Simulation summary

Ag substituting for Mg in MgNi2O4 (I41/a) (1 in 4) was studied in DFT (PBE), where its lattice constant a equals 5.937 Å, its lattice constant c equals 8.262 Å, its mean distance from the doped site to its 4 nearest neighbours equals 2.144 Å and its change in volume per atom equals 1.881 %.
Within DFT (PBE), a Pt-on-Ni substitution (Pt_Ni) in CuAl2-type Zr2Ni (25% Pt substitution) is found to have a lattice constant a of 6.564 Å, a lattice constant c of 5.294 Å, a mean distance from the doped site to its 10 nearest neighbours of 2.796 Å and a change in volume per atom of 2.825 %.
Within DFT (PBE), intermetallic Mo2Fe (Fmmm) is found to have a lattice constant a of 3.147 Å, a lattice constant b of 4.274 Å, a lattice constant c of 12.87 Å, a density of 9.508 g/cm³, a mean distance to the nearest neighbour of 2.604 Å and a shortest distance between two atoms of 2.604 Å.
A Zn-on-Al substitution (Zn_Al) in AlHfN2F (P-6m2) (25% Zn substitution) was studied in DFT (PBE), where its lattice constant a equals 3.365 Å, its lattice constant c equals 6.128 Å, its mean distance from the doped site to its 5 nearest neighbours equals 2.107 Å and its change in volume per atom equals 1.944 %.
Within r2SCAN meta-GGA, CsCl-type LiHg is found to have a lattice constant a of 3.290 Å, a density of 9.675 g/cm³, a mean distance to the nearest neighbour of 2.849 Å and a shortest distance between two atoms of 2.849 Å. Experimentally, it has a = 3.29 Å (CsCl type, 298 K).
Within PBE+D3(BJ), In6Te3Se2S (Cm) is found to have a lattice constant a of 7.187 Å, a lattice constant b of 12.45 Å, a lattice constant c of 8.749 Å, a density of 5.565 g/cm³, a mean distance to the nearest neighbour of 2.709 Å and a β of the conventional cell of 105.8 °.
EuInCdSb2 (P3m1) was studied in DFT (PBEsol), where its lattice constant a equals 4.946 Å, its lattice constant c equals 6.887 Å, its density equals 7.087 g/cm³, its mean distance to the nearest neighbour equals 2.988 Å and its mean distance from Eu to its 12 nearest neighbours equals 3.488 Å.
An Ag-on-Ni substitution (Ag_Ni) (site 2 of 3) in intermetallic Pt4Ni3 (Cm) (16.7% Ag substitution) was studied in DFT (PBEsol), where its lattice constant a equals 11.63 Å, its lattice constant b equals 2.707 Å, its lattice constant c equals 6.531 Å, its mean distance from the doped site to its 12 nearest neighbours equals 2.707 Å and its change in volume per atom equals 3.060 %.